Formula & Theory & Remark & Result \\
\hline
O-vacancy defect in an a-In-Mg-O film composition of In:Mg = 5:1 (atomic) & r2SCAN meta-GGA & a learned potential made the glass; not checked against measurements; the RPA puts such levels lower in energy; leaves out sites that trap nothing; some of its traps are shallow in r2SCAN, and may ionise in a larger cell & standard deviation over sites of the transition level (+2/0) 0.35 eV; standard deviation over sites of the transition level (+2/0, after any downhill hop at each charge) 0.29 eV; standard deviation over sites of the transition level (+2/0, with both charges kept at one site) 0.27 eV \\
H-occupied O vacancy in amorphous In-Sn oxide with In:Sn = 1:1 & HSE06 hybrid DFT & a learned potential made the glass; not checked against measurements; the RPA puts such levels lower in energy; some of its traps are shallow in r2SCAN, and may ionise in a larger cell; leaves out sites that trap nothing; at some sites another trap is over 1 eV lower & standard deviation over sites of the transition level (+1/-1) 0.47 eV; standard deviation over sites of the transition level (+1/-1, after any downhill hop at each charge) 0.41 eV \\
V_O containing one H in amorphous In_1Ga_1Mg_1O_x & DD-PBE0 & a learned potential made the glass; not checked against measurements; some of its traps are shallow in r2SCAN, and may ionise in a larger cell & standard deviation over sites of the transition level (+1/-1) 0.31 eV; standard deviation over sites of the transition level (+1/-1, after any downhill hop at each charge) 0.29 eV \\
amorphous SnO2 containing an H_i defect & DD-PBE0 & a learned potential made the glass; not checked against measurements & standard deviation over sites of the transition level (+1/-1, counting only the hydride at -1) 0.28 eV \\